DFT results

With DFT (LDA), we obtain for Ta4NbW [P4/mmm] an electronic DOS in a window of about ±0.2 eV centered on the Fermi energy of 1.148 states/eV per atom.